Calculated properties

HSE gives the (Mg_Hf–V_O) defect complex in ferroelectric orthorhombic hafnia (remark: shallow levels aren't counted) a lowest stable charge state of -4 e.